When the ligand-exchange pathway from Nb(CH3)3Cl2 + Si2H6 to NbH(CH3)3Cl + SiH3SiH2Cl in the gas phase is calculated with transition-state theory with Eckart tunneling on r2SCAN-D4//ωB97X-D3(BJ) (remark: not checked against measurements), the log₁₀[k_∞(100 °C)/(cm³ molec⁻¹ s⁻¹)] is -28.7, the log₁₀[k_∞(200 °C)/(cm³ molec⁻¹ s⁻¹)] is -25.7, the log₁₀[k_∞(300 °C)/(cm³ molec⁻¹ s⁻¹)] is -23.7 and the log₁₀[k_∞(400 °C)/(cm³ molec⁻¹ s⁻¹)] is -22.2.

When the ligand-exchange pathway from Nb(CH3)3Cl2 + AlH3 to NbH(CH3)2Cl2 + AlH2(CH3) in the gas phase is calculated with transition-state theory with Eckart tunneling on r2SCAN-D4//ωB97X-D3(BJ) (remark: not checked against measurements; overstated, as the saddle lies below the reactants), the log₁₀[k_∞(100 °C)/(cm³ molec⁻¹ s⁻¹)] is -9.4, the log₁₀[k_∞(200 °C)/(cm³ molec⁻¹ s⁻¹)] is -9.4, the log₁₀[k_∞(300 °C)/(cm³ molec⁻¹ s⁻¹)] is -9.5 and the log₁₀[k_∞(400 °C)/(cm³ molec⁻¹ s⁻¹)] is -9.9.